DFT results

PBEsol predicts that RuRh2Co2 (I4/mmm) has an energy of formation of 0.06 eV/atom.
r2SCAN+D3(BJ) predicts that the P_S defect in HfSSe (P-3m1) (12.5% P doping) has a calculated gap between filled and empty levels of 0.000 eV.
PBE gives Mn substituting for Al in A15 Mo3Al (Pm-3n) (12.5% Mn) a density of states within about 0.4 eV of the Fermi level of 0.528 states/eV per atom, a spin polarisation near the Fermi level of 7.69 %, a net spin moment of the cell of 3.301 μB and a largest spin moment on one atom of 2.800 μB.
PBEsol predicts that the (11-20) surface of TiClF (P63/mmc) (6.1 Å film) has a net moment of 0.17 μB/atom.
PET-OMat-S+D3(BJ) (machine-learned potential) gives Sn2GeSiC2N8 (Pm) (remark: doubtful: the cell and its end members may not have kept one structure) an energy of mixing from Sn2GeSi3N8 and Sn2GeC3N8 in the Pm structure of 18.46 meV/atom.
PET-OMat-S (machine-learned potential) gives the Si_Al defect in Sr2AlTaO6 (C2/m) (substitution level 1/4) a substitution energy of 2.09 eV.
r²SCAN gives the neutral Ge_i defect in GeSi5 (I-4m2) (30-atom supercell, Ge-rich conditions) (remark: doubtful: it includes the strain energy of another functional's geometry) a defect formation energy of 4.36 eV.
MACE-MPA-0 (machine-learned potential) gives the (10-11) face of Ni6MoSi6 (P6/mmm) (thickness t = 11.0 Å) a surface energy of 1.87 J/m2.
r2SCAN+D4 predicts that MgHg3S4 (P3m1) has an elastic Debye temperature of 179.7 K.
revTPSS predicts that Hf7TiC5 (Cm) has a density of states within about 0.4 eV of the Fermi level of 0.416 states/eV per atom.
PET-OMAD-S (machine-learned potential) gives the (11-20) face of Ag2PdSn (P3m1) (thickness t = 7.7 Å) a surface energy of 0.76 J/m2.
PBE predicts that a neutral K vacancy in CsKPdBr4 (Pmmm) (28-atom cell) has a mean outward shift of the defect site's first shell of neighbours of 0.096 Å and a largest shift of a host atom of 0.115 Å.
PBEsol0 predicts that the I_S defect (site 1 of 2) in In3GaSe2S2 (P3m1) (12.5% I doping) (remark: doubtful) has a net spin moment of the cell of 0.000 μB and a largest spin moment on one atom of 0.000 μB.
PBE0@PBE predicts that the neutral V_Zr defect in a sheet of ZrS2 (36-site supercell) (remark: doubtful) has an electron affinity of 4.30 eV.
PBEsol predicts that BiPO4 (Cmcm) has an energy of formation of -2.04 eV/atom. Measurements on BiPO4 (monoclinic, P21/c) find a formation enthalpy of -1173 kJ/mol.
MACE-MPA-0 (machine-learned potential) gives the (100) face of CrCS (Pmn2_1) (thickness t = 4.3 Å) (remark: doubtful: the cell's symmetry or starting geometry may have kept it from a lower structure) a surface energy of 0.89 J/m2.